First-principles data

When near-interface N_O with added F in a-SiO2/a-InGaZnO4 (model 2) (3.5 Å into the a-InGaZnO4 from interface 1) is calculated with HISS (remark: one site in one model; a metastable level in HSE06; the glass itself may hold the carrier; includes a wider rearrangement of the stack; an unsure charge correction; the same calculation in HSE06 missed its lab check), the (+3/+2) charge transition level above the a-InGaZnO4 VBM is 2.83 eV.